DFT results

Task: estimate the r2SCAN meta-GGA result for AgScS2 (I-42d, No. 122).
Answer: enthalpy of formation -1.3 eV/atom

Q: What does HSE06 hybrid DFT give for TaRhRu2 (I-4m2) (remark: doubtful: it includes the strain energy of another functional's geometry)?
A: The enthalpy of formation is -0.4 eV/atom.